First-principles data

Ce6Mg23C (Fm-3m) was studied in DFT (r2SCAN), where its interband ε2 (0.5 eV) equals 106, its interband ε2 (0.75 eV) equals 82, its interband ε2 (1 eV) equals 53, its interband ε2 (1.25 eV) equals 41, its interband ε2 (1.5 eV) equals 30 and its interband ε2 (2 eV) equals 18.

Within DFT (r2SCAN), CaCu6Al5 (Fddd) is found to have an interband ε2 (3 eV) of 15 and an interband ε2 (5 eV) of 5.9.

Within DFT (r2SCAN), LaPd2Ge2 (I4/mmm) is found to have an interband ε2 (3 eV) of 7.9 and an interband ε2 (5 eV) of 9.2.

Within DFT (r2SCAN), LaNiIn (C2/m) is found to have an interband ε2 (3 eV) of 14 and an interband ε2 (5 eV) of 7.2.

YSc4Ru5 (P4/mmm) was studied in DFT (r2SCAN), where its interband ε2 (3 eV) equals 11 and its interband ε2 (5 eV) equals 11.

HfZrNi2Pd2In2 (P-4m2) was studied in DFT (r2SCAN), where its interband ε2 (3 eV) equals 11 and its interband ε2 (5 eV) equals 8.3.

Mn3FeCo4 (P4/mmm) was studied in DFT (r2SCAN), where its interband ε2 (3 eV) equals 24 and its interband ε2 (5 eV) equals 6.3.

Y3AgIn5 (P-62m) was studied in DFT (r2SCAN), where its interband ε2 (0.5 eV) equals 41, its interband ε2 (0.75 eV) equals 33, its interband ε2 (1 eV) equals 26, its interband ε2 (1.25 eV) equals 30, its interband ε2 (1.5 eV) equals 30 and its interband ε2 (2 eV) equals 20.

Within DFT (r2SCAN), Sr5Si3 (I4/mcm) is found to have an interband ε2 (3 eV) of 11 and an interband ε2 (5 eV) of 5.2.

Within DFT (r2SCAN), ScV4Mn5 (P4/mmm) is found to have an interband ε2 (3 eV) of 20 and an interband ε2 (5 eV) of 9.2.

TiTaWRh (P4mm) was studied in DFT (r2SCAN), where its interband ε2 (3 eV) equals 15 and its interband ε2 (5 eV) equals 15.

YSc3Al8 (P3m1) was studied in DFT (r2SCAN), where its interband ε2 (0.5 eV) equals 71, its interband ε2 (0.75 eV) equals 39, its interband ε2 (1 eV) equals 38, its interband ε2 (1.25 eV) equals 24, its interband ε2 (1.5 eV) equals 23 and its interband ε2 (2 eV) equals 27.